Crystal	Symmetry	Functional	ΔH_f [eV/atom]
Hf4CN	I-4m2	DFT-PBEsol	-1.04